Computed values

- O8 Se2 Sr1 Tl2 (#166): vdW-DF-cx calculated E_g^dir 3.930 eV
- Ag1 In4 Li1 Pb2 Sr2 (#38): PET-OMat-S (machine-learned potential) (remark: without LO-TO splitting) ω_max(Γ) 398 cm-1
- Al1 Mg1 Sc1 Te4 (#82): PBE0 calculated E_g^dir 3.242 eV
- Cd3 S1 Te2 (#44), (001) in-plane biaxial strain of -3%, no out-of-plane cell relaxation: SevenNet-l3i5 (machine-learned potential) E_strained − E_unstrained 16.18 meV per atom, average in-plane stress (σ_xx + σ_yy)/2 (tensile > 0) -2.832 GPa
- Ge2 Se1 Sn1 Te2 (#8), -1.5% uniaxial strain parallel to [010]: DFT-PBEsol (remark: doubtful: the gap is so narrow that the bands may be crossed or inverted) calculated E_g^dir 0.229 eV
- Cd5Al2 (C2/c): AM05 (remark: doubtful: it includes the strain energy of another functional's geometry) formation enthalpy 0.12 eV per atom
- Hf2 Ru1 Ti1 (#123), (001) in-plane biaxial strain of +1.5%, no out-of-plane cell relaxation: rVV10 DOS near E_F (about ±0.2 eV) 1.361 states/eV per atom, mean carrier speed at the Fermi energy 2.762 10⁵ m/s
- Ag1 Al2 Co1 (#225): EAM (force field) second-order elastic constant C11 25.35 GPa, second-order elastic constant C12 79.58 GPa, second-order elastic constant C44 27.17 GPa
- Ca2MgAu2 (Immm): DFT-r2SCAN (remark: without LO-TO splitting) ω_max(Γ) 248 cm-1
- Re5 Sc1 (#12): DFT-r2SCAN K_0 292 GPa
- InAlO3 (R3c), -1% biaxial strain in the (10-10) plane: DFT-PBEsol E_strained − E_unstrained 2.084 meV per atom, average in-plane stress (σ_xx + σ_yy)/2 (tensile > 0) -3.286 GPa
- Ag7 In1 (#47): DFT-PBEsol lowest optical-branch frequency at the BZ center (negative for an imaginary mode) 67.52 cm-1